Simulation summary

| Compound | Theory | Remark | Segregation energy relative to the same defect in bulk TiN (negative = favourable) [eV] |
|---|---|---|---|
| diffusion of the interstitial Al along the Σ5 (210)[001] symmetric tilt grain boundary in rock-salt TiN | r2SCAN meta-GGA | not checked against measurements | -7.35 |